1. BaMg₂Ag₄ [I4/mmm]: DFT (r2SCAN) net moment 0.00 μB/atom